According to GFN1-xTB (tight binding), fluorite-type NiSi2 (-0.75% biaxial strain in the (001) plane) has an energy relative to the unstrained cell of -0.099 meV/atom and a mean in-plane stress, positive in tension of 0.038 GPa.
At the SevenNet-0 (machine-learned potential) level, Fe5Ga2Si in I4/mmm, No. 139 (-0.75% biaxial strain in the (001) plane) shows an energy relative to the unstrained cell of 0.409 meV/atom and a mean in-plane stress, positive in tension of -0.717 GPa.
At the PET-OMat-S+D3(BJ) (machine-learned potential) level, Hg3S2Se in P63mc (+1% biaxial strain in the (0001) plane) shows an energy relative to the unstrained cell of 1.372 meV/atom and a mean in-plane stress, positive in tension of 0.822 GPa.
At the LDA level, rock-salt YN in Fm-3m (-1.5% biaxial strain in the (111) plane) shows an energy relative to the unstrained cell of 7.917 meV/atom and a mean in-plane stress, positive in tension of -6.181 GPa.
According to PET-OMat-S (machine-learned potential), TiCo2Si6 in P-3m1, No. 164 (-1% biaxial strain in the (11-20) plane) has an energy relative to the unstrained cell of 1.940 meV/atom and a mean in-plane stress, positive in tension of -2.167 GPa.
At the r2SCAN level, CsGeTaS5 in P-1, No. 2 (+2.4% biaxial strain in the (001) plane) shows an energy relative to the unstrained cell of 3.455 meV/atom and a mean in-plane stress, positive in tension of 0.866 GPa.
According to spline MEAM (force field), Mo (-1.2% uniaxial strain along [001]) has an energy relative to the unstrained cell of 2.604 meV/atom and a uniaxial stress, positive in tension of -4.427 GPa.
According to PET-OMat-S (machine-learned potential), VSn4 in I-42m, No. 121 (-1% uniaxial strain along [100]) has an energy relative to the unstrained cell of -0.045 meV/atom and a uniaxial stress, positive in tension of -0.425 GPa.
According to PET-OMAD-S (machine-learned potential), MgCd2Hg2Se5 in I-4m2 (+0.8% biaxial strain in the (001) plane) has an energy relative to the unstrained cell of 0.399 meV/atom and a mean in-plane stress, positive in tension of 0.286 GPa.
According to EAM (force field), Ti2Cu3 in I4/mmm (-1% biaxial strain in the (001) plane) (remark: doubtful: it relaxed to a cell whose proportions differ from the given one's by over 8%) has an energy relative to the unstrained cell of 0.397 meV/atom and a mean in-plane stress, positive in tension of -0.437 GPa.
According to MACE-MPA-0 (machine-learned potential), LaIn2BiSe4 in P2/m, No. 10 (-1.2% biaxial strain in the (010) plane) has an energy relative to the unstrained cell of 1.711 meV/atom and a mean in-plane stress, positive in tension of -0.737 GPa.
At the PBEsol level, chalcopyrite CdSnAs2 (+2% uniaxial strain along [100]) shows an energy relative to the unstrained cell of 1.450 meV/atom and a uniaxial stress, positive in tension of 0.882 GPa.
At the MACE-MPA-0 (machine-learned potential) level, CrNi6Sb in P4/mmm, No. 123 (+1.6% uniaxial strain along [110], other dimensions held) shows an energy relative to the unstrained cell of 2.764 meV/atom and a uniaxial stress, positive in tension of 4.451 GPa.
According to PET-MAD-S 1.6 (machine-learned potential), Ga4AlSb5 in Cm, No. 8 (+0.8% biaxial strain in the (11-20) plane) has an energy relative to the unstrained cell of 1.136 meV/atom and a mean in-plane stress, positive in tension of 0.786 GPa.
At the r2SCAN level, La7YO12 in Pm (+1.6% biaxial strain in the (001) plane) shows an energy relative to the unstrained cell of 4.703 meV/atom and a mean in-plane stress, positive in tension of 3.165 GPa.
According to GFN1-xTB (tight binding), HfSi5N8 in I-4 (+3% biaxial strain in the (001) plane) has an energy relative to the unstrained cell of 14.08 meV/atom and a mean in-plane stress, positive in tension of 6.773 GPa.
At the r2SCAN level, Cs3RhF6 in C2/m, No. 12 (-2% uniaxial strain along [010]) shows an energy relative to the unstrained cell of 0.805 meV/atom and a uniaxial stress, positive in tension of -0.492 GPa.
At the r²SCAN+D3(BJ) level, C16H24Cl2N2O4 in P-1 (+2% biaxial strain in the (001) plane, other dimensions held) shows an energy relative to the unstrained cell of 0.677 meV/atom and a mean in-plane stress, positive in tension of 0.602 GPa.
At the PET-OMAD-S (machine-learned potential) level, VNiGe in P-6m2, No. 187 (+4.5% shear strain between [0001] and [1-100]) shows an energy relative to the unstrained cell of 6.804 meV/atom and a shear stress of 3.876 GPa.
According to PET-OMat-S (machine-learned potential), InGa2Al2P5 in I-4m2, No. 119 (-4.5% biaxial strain in the (001) plane, other dimensions held) has an energy relative to the unstrained cell of 51.39 meV/atom and a mean in-plane stress, positive in tension of -9.185 GPa.
According to r2SCAN, Ba2HgAs2 in Cmc2_1, No. 36 (-1.6% biaxial strain in the (001) plane) has an energy relative to the unstrained cell of 3.642 meV/atom and a mean in-plane stress, positive in tension of -1.084 GPa.
According to r²SCAN-L, HgTe in F-43m, No. 216 (-2% biaxial strain in the (110) plane) has an energy relative to the unstrained cell of 5.135 meV/atom and a mean in-plane stress, positive in tension of -1.112 GPa.
At the r²SCAN+D3(BJ) level, Ne in Im-3m (+3% biaxial strain in the (001) plane) shows an energy relative to the unstrained cell of -0.170 meV/atom and a mean in-plane stress, positive in tension of -0.027 GPa.
According to PET-OMat-S+D3(BJ) (machine-learned potential), Mg2SiS4 in P-3m1, No. 164 (+1% uniaxial strain along [11-20]) has an energy relative to the unstrained cell of 0.351 meV/atom and a uniaxial stress, positive in tension of 0.584 GPa.